Simulation summary

| compound | system | functional | mean W–Br bond distance [Å] | mean W–N bond distance [Å] | shortest intermolecular C···H distance [Å] | shortest intermolecular H···H distance [Å] | shortest intermolecular Br···H distance [Å] |
|---|---|---|---|---|---|---|---|
| solid W(C5H15N2Si)(NtBu)2Br (C5H15N2Si has SMILES CN(C)[N-][Si](C)(C)C) | disordered molecular crystal modeled as ordered, space group P21/c, 4 formula units in the primitive cell | rev-vdW-DF2 | 2.519 | 1.947 | 2.79 | 2.25 | 2.94 |